Si-N cleavage reaction in the SiN_x wet etch by aqueous HF (model cluster Si(NH₂)₃-NH₂), associative alternative to the lowest reaction path identified, at 1 M etchant with 3 more explicit waters; ωB97M-V/C-PCM//B3LYP-D4 (remark: this method missed its lab check; ωB97M-V's Si-N barriers are far below those from measured etch rates); Gibbs energy barrier at 25 °C (largest rise from the reactants or any minimum reached first) 19.0 kJ/mol
reaction of F⁻ with the SiGe oxide cluster model Ge(OH)₃-OSi(OH)₃ that breaks the Ge–O bond in aqueous solution, 3 extra explicit H2O, [etchant] = 1 M, associative pathway; ωB97M-V/C-PCM//B3LYP-D4 (remark: this method missed its lab check); Gibbs energy barrier at 25 °C (largest rise from the reactants or any minimum reached first) 65.5 kJ/mol; log10 of the Eyring rate per bond in s⁻¹ (25 °C, 1 mol/L of etchant) 1.3
splitting of the SiH(OH)-Si bond by HF₂⁻ at a (100)-type edge atom of a water-solvated ten-atom silicon cage with dangling bonds saturated by hydrogen, 3 extra explicit H2O, [etchant] = 1 M, associative pathway; r2SCAN-D4/SMD//B3LYP-D4 (remark: this method missed its lab check; the vibrations don't confirm a saddle); Gibbs energy barrier at 25 °C (largest rise from the reactants or any minimum reached first) 51.1 kJ/mol; log10 of the Eyring rate per bond in s⁻¹ (25 °C, 1 mol/L of etchant) 3.8
the aqueous cleavage of the Si-O bond of SiF3-OSiH3 (a cluster model of SiO2) by water (helped by NH3), 3 further explicit waters, etchant at 1 mol/L, associative path; LC-ωPBE-D3(BJ)/SMD//B3LYP-D4 (remark: this method missed its lab check); Gibbs energy barrier at 25 °C (largest rise from the reactants or any minimum reached first) 53.2 kJ/mol; log10 of the Eyring rate per bond in s⁻¹ (25 °C, 1 mol/L of etchant) 3.5
Si–O bond cleavage by aqueous HF₂⁻ in the low-k organosilicate cluster model Si(CH₃)₂(OH)-OH, associative alternative to the lowest reaction path identified, at 1 M etchant with 3 more explicit waters; ωB97M-V/C-PCM//B3LYP-D4 (remark: this method missed its lab check); Gibbs energy barrier at 25 °C (largest rise from the reactants or any minimum reached first) 72.8 kJ/mol
cleavage of the Si–Cl bond in the Si(SiH₃)₃–Cl cluster model of halogen-etched silicon by OH⁻ in aqueous solution, reactants plus 3 explicit H2O, etchant conc. 1 M, direct non-adduct route; ωB97M-V/SMD//B3LYP-D4 (remark: this method missed its lab check; rough, as its top isn't a saddle); Gibbs energy barrier at 25 °C (largest rise from the reactants or any minimum reached first) 40.4 kJ/mol; log10 of the Eyring rate per bond in s⁻¹ (25 °C, 1 mol/L of etchant) 5.7
the aqueous cleavage of the Si-C bond of Si(CH2SiH3)2(OH)-CH2SiH3 (a cluster model of SiC or SiCO) by water, 3 further explicit waters, in pure water, direct path with no adduct; LC-ωPBE-D3(BJ)/SMD//B3LYP-D4 (remark: this method missed its lab check); Gibbs energy barrier at 25 °C (largest rise from the reactants or any minimum reached first) 192.1 kJ/mol; log10 of the Eyring rate per bond in s⁻¹ (25 °C, in pure water) -20.9
aqueous cleavage of the Si-O bond of Si(OSi(OH)3)2(OH)-OSi(OH)3 (a cluster model of SiO2) by acid hydrolysis with H3O⁺, 3 additional explicit water molecules, 1 M etchant, direct pathway without an adduct, not the lowest path found; r2SCAN-D4/SMD//B3LYP-D4 (remark: this method missed its lab check; probably too high, as the hydronium must stay beside the bond); Gibbs energy barrier at 25 °C (largest rise from the reactants or any minimum reached first) 94.7 kJ/mol
Si-Si bond scission by HF₂⁻(aq) across the SiH-Si dimer of the H-passivated Si9 cage cut from Si(100) to model silicon, 3 extra explicit H2O, [etchant] = 1 M, associative pathway; ωB97M-V/SMD//B3LYP-D4 (remark: this method missed its lab check); Gibbs energy barrier at 25 °C (largest rise from the reactants or any minimum reached first) 73.5 kJ/mol; log10 of the Eyring rate per bond in s⁻¹ (25 °C, 1 mol/L of etchant) -0.1; log10 of the second-order Eyring rate constant per bond in L mol⁻¹ s⁻¹ (25 °C, dilute limit) -0.1
Si-N cleavage reaction in the SiN_x wet etch by aqueous HF (model cluster Si(NH₂)₃-NHSi(NH₂)₃), 3 extra explicit H2O, [etchant] = 1 M, associative pathway; ωB97M-V/SMD//B3LYP-D4 (remark: this method missed its lab check; probably overstates the barrier, as another protonated group would leave first; ωB97M-V's Si-N barriers are far below those from measured etch rates); Gibbs energy barrier at 25 °C (largest rise from the reactants or any minimum reached first) 53.4 kJ/mol; log10 of the Eyring rate per bond in s⁻¹ (25 °C, 1 mol/L of etchant) 3.4
the aqueous cleavage of the Si-H bond of Si(SiH3)(OH)2-H (a cluster model of silicon) by F⁻, 3 further explicit waters, etchant at 1 mol/L, associative path; ωB97M-V/SMD//B3LYP-D4 (remark: this method missed its lab check); Gibbs energy barrier at 25 °C (largest rise from the reactants or any minimum reached first) 68.2 kJ/mol; log10 of the Eyring rate per bond in s⁻¹ (25 °C, 1 mol/L of etchant) 0.8; log10 of the second-order Eyring rate constant per bond in L mol⁻¹ s⁻¹ (25 °C, dilute limit) 0.8
the aqueous cleavage of the Ta-O bond of TaO(OH)2-OTaO(OH)2 (a cluster model of Ta2O5) by Cl⁻, 3 further explicit waters, etchant at 1 mol/L, a path on which the metal first binds the new group; LC-ωPBE-D3(BJ)/SMD//B3LYP-D4 (remark: this method missed its lab check; the metal has fewer neighbors than in many solids, so may react far more easily than its film; the metal may hold too few waters; ωB97M-V's barriers on metals are below measured ones; forms with a further bridge, which can be much lower, were left out); Gibbs energy barrier at 25 °C (largest rise from the reactants or any minimum reached first, even off the path) 64.2 kJ/mol; log10 of the Eyring rate per bond in s⁻¹ (25 °C, 1 mol/L of etchant) 1.6